DFT results

With rev-vdW-DF2, we obtain for pyridine adsorbed on bare tetragonal W2N(001), of the β-Mo2N type (not dissociated, surface concentration 0.68E14 cm-2) (remark: the surface is metastable, as it has a lower form) a shortest bond from adsorbate N to surface W of 2.09 Å.
With rev-vdW-DF2, we obtain for SiH(NMe2)3 adsorbed on W(110), with half a layer of O in threefold hollows (2×1) (not dissociated, surface concentration 0.88E14 cm-2) (remark: at best metastable, as a reacted form is lower in r2SCAN+rVV10) a shortest bond from adsorbate N to surface W of 2.30 Å.